Calculated properties

- trigonal Li₂CeP₂ (space group #164), temp. 600 K: r2SCAN meta-GGA ω at 50% κph accumulation (100 nm grains) 82 cm-1, ω at 90% κph accumulation (100 nm grains) 211 cm-1
- SnTeSe4 (space group C2/m), at 300 K: r²SCAN+rVV10 ω at 50% κph accumulation (100 nm grains) 45 cm-1, ω at 90% κph accumulation (100 nm grains) 120 cm-1
- NaHoP2O7 (space group P21/c), at 300 K: r2SCAN meta-GGA ω at 50% κph accumulation (100 nm grains) 49 cm-1, ω at 90% κph accumulation (100 nm grains) 260 cm-1
- cubic AgInCr₄Se₈ (space group #216), temp. 600 K: r2SCAN meta-GGA ω at 50% κph accumulation (100 nm grains) 45 cm-1, ω at 90% κph accumulation (100 nm grains) 111 cm-1
- rhombohedral NiSi(BO₃)₂ (space group #148), temp. 300 K: r²SCAN+U ω at 50% κph accumulation (100 nm grains) 161 cm-1, ω at 90% κph accumulation (100 nm grains) 385 cm-1
- monoclinic Ba₂YFeO₅ (space group #14), temp. 300 K: r²SCAN+U ω at 50% κph accumulation (100 nm grains) 44 cm-1, ω at 90% κph accumulation (100 nm grains) 234 cm-1
- trigonal SrAlGeH (space group #156), temp. 600 K: r2SCAN meta-GGA ω at 50% κph accumulation (100 nm grains) 79 cm-1, ω at 90% κph accumulation (100 nm grains) 142 cm-1
- monoclinic Ga₃SiCN₃ (space group #6), temp. 300 K: r2SCAN meta-GGA ω at 50% κph accumulation (100 nm grains) 156 cm-1, ω at 90% κph accumulation (100 nm grains) 304 cm-1
- triclinic ZnGa₂Te₂Se₂ (space group #1), temp. 300 K: r²SCAN+rVV10 ω at 50% κph accumulation (100 nm grains) 45 cm-1, ω at 90% κph accumulation (100 nm grains) 81 cm-1
- orthorhombic FeBO₃ (space group #62), temp. 300 K: r²SCAN+U ω at 50% κph accumulation (100 nm grains) 127 cm-1, ω at 90% κph accumulation (100 nm grains) 264 cm-1
- tetragonal BaY₂MnS₅ (space group #140), temp. 300 K: r2SCAN meta-GGA ω at 50% κph accumulation (100 nm grains) 49 cm-1, ω at 90% κph accumulation (100 nm grains) 176 cm-1
- rhombohedral Sr₄NiO₆ (space group #167), temp. 300 K: r²SCAN+U ω at 50% κph accumulation (100 nm grains) 83 cm-1, ω at 90% κph accumulation (100 nm grains) 221 cm-1